Calculated properties

Formula & Space group & Method & Average distance d$_{avg}$ from K to the 4 nearest atoms [angstrom] & Average distance d$_{avg}$ from Ag to the 4 nearest atoms [angstrom] \\
\hline
KAgNa$_{2}$Ti$_{2}$O$_{6}$ & C2, No. 5 & DFT (PBEsol) & 2.780 & 2.660 \\